First-principles data

According to MACE-MPA-0 (machine-learned potential), the neutral In vacancy (VIn) in Al1 In1 N2 in P3m1 (pure-element reservoirs, 36-atom supercell) has a defect formation energy of 4.9 eV.

According to TPSS, a neutral Ga-on-Mn antisite defect (GaMn) in Ga4 Mn1 in Im-3m (in the manganese-rich limit, using a cell of 30 atoms) (remark: doubtful: it includes the strain energy of another functional's geometry) has a defect formation energy of 3.6 eV.

At the r²SCAN level, neutral interstitial C (C_{i}) in delta-HfN (in the nitrogen-rich limit, using a cell of 32 atoms) (remark: doubtful: it includes the strain energy of another functional's geometry) shows a defect formation energy of 4.5 eV.

At the SevenNet-0 (machine-learned potential) level, the neutral As vacancy (VAs) (next to 1 As, 2 Os and 1 Ru) in As4 Os1 Ru1 in P2/m (pure-element reservoirs, 24-atom supercell) shows a defect formation energy of 1.9 eV.

According to PBE+D3(BJ), a neutral Bi-on-Sb antisite defect (BiSb) in a sheet of Bi1 Sb1 Te3 (pure-element reservoirs, 20-atom supercell) (remark: doubtful: it includes the strain energy of another functional's geometry) has a defect formation energy of -0.3 eV.

According to SevenNet-l3i5 (machine-learned potential), a neutral native O interstitial (O_{i}) in Mg4 O8 Ti1 Zr1 in C2/m (pure-element reservoirs, 28-atom supercell) has a defect formation energy of 1.7 eV.

According to GGA-PBEsol, a neutral native Si interstitial (Si_{i}) in Ge3 Si3 Sn2 in Pm (pure-element reservoirs, 32-atom supercell) (remark: doubtful: it includes the strain energy of another functional's geometry) has a defect formation energy of 2.4 eV.

According to vdW-DF-cx, neutral interstitial Li (Li_{i}) in Al4 Cu1 Ga1 O8 in F-43m (pure-element reservoirs, 28-atom supercell) (remark: doubtful: it includes the strain energy of another functional's geometry) has a defect formation energy of 1.6 eV.

At the GGA-PBEsol level, a neutral Pd-on-Pb antisite defect (PdPb) in Pb1 Pd6 Zn1 in P4/mmm (pure-element reservoirs, 32-atom supercell) shows a defect formation energy of 1.0 eV.

According to GGA-PBE, the neutral N vacancy (VN) in willemite-II Si3N4 in I-43d (in the nitrogen-rich limit, using a cell of 28 atoms) (remark: doubtful: it includes the strain energy of another functional's geometry) has a defect formation energy of 5.3 eV.

According to GGA-PBE, the neutral S vacancy (VS) in a sheet of Hf3 S2 Se2 Te2 (pure-element reservoirs, 27-atom supercell) (remark: doubtful: it includes the strain energy of another functional's geometry) has a defect formation energy of 3.6 eV.

At the WC level, the neutral S vacancy (VS) in Ag2 Al1 Ga1 S4 in I-4 (pure-element reservoirs, 32-atom supercell) (remark: doubtful: it includes the strain energy of another functional's geometry) shows a defect formation energy of 2.3 eV.

At the r²SCAN level, the neutral O vacancy (VO) (site 2 of 2) in Al2 Ga1 O6 Sc1 in R3 (pure-element reservoirs, 40-atom supercell) shows a defect formation energy of 6.2 eV.

At the MACE-MPA-0 (machine-learned potential) level, a neutral Ta-on-Ni antisite defect (TaNi) in Ni2 Si1 Ta3 in Fd-3m (pure-element reservoirs, 24-atom supercell) shows a defect formation energy of 1.3 eV.

At the GGA-PBEsol level, the neutral Sn vacancy (VSn) in Hf1 O4 Sn1 in P-421m (pure-element reservoirs, 48-atom supercell) shows a defect formation energy of 12.1 eV.

At the GGA-PBEsol level, a neutral La vacancy in LaIrSi3 in I4mm (25-atom cell, from the pure elements) shows a defect formation energy of 4.8 eV.

At the r²SCAN level, a neutral Na-on-Pd antisite defect (NaPd) in Na1 O4 Pd3 in Pm-3n (pure-element reservoirs, 32-atom supercell) shows a defect formation energy of 0.0 eV.

At the r²SCAN level, a neutral Te-on-S antisite defect (TeS) (site 1 of 3) in a sheet of Hf2 S3 Te3 (+1% equibiaxial in-plane strain on a 32-atom cell, with the pure elements as reservoirs) shows a defect formation energy of 0.5 eV.

According to GGA-PBE, the neutral P vacancy (VP) in Cu1 I1 In1 P1 in I212121 (pure-element reservoirs, 32-atom supercell) (remark: doubtful: it includes the strain energy of another functional's geometry) has a defect formation energy of 0.9 eV.

At the GGA-PBE level, the neutral Mg vacancy (VMg) in Co1 Mg2 O4 in Fd-3m (pure-element reservoirs, 28-atom supercell) shows a defect formation energy of 6.8 eV.

According to SevenNet-l3i5 (machine-learned potential), the neutral Nb vacancy (VNb) in N3 Nb2 Ta1 in P-6m2 ((0001) biaxial strain ε = +1.5%, 24-atom cell, relative to the pure elements) has a defect formation energy of 3.3 eV.

At the DFT-LDA level, a neutral Se-on-S antisite defect (SeS) (site 2 of 3) in S3 Se1 W2 in P3m1 (pure-element reservoirs, 24-atom supercell) (remark: doubtful: it includes the strain energy of another functional's geometry) shows a defect formation energy of 0.6 eV.

At the WC level, the neutral Sb vacancy (VSb) in Sb1 Te2 in P-3m1 (in the tellurium-rich limit, using a cell of 27 atoms) (remark: doubtful: it includes the strain energy of another functional's geometry) shows a defect formation energy of 1.2 eV.

According to GGA-PBEsol, the neutral Se vacancy (VSe) (site 2 of 4) in Ge5 Se6 Sn1 in Pm (pure-element reservoirs, 24-atom supercell) has a defect formation energy of 2.2 eV.